HSE06+D3 run on C6F4I2 [P21/c], -2% (001) biaxial strain finished: calculated band gap = 4.1 eV
vdW-DF2 run on Ba3CaSn2O9 [P-3m1], -2% (10-10) biaxial strain finished: calculated band gap = 0.0 eV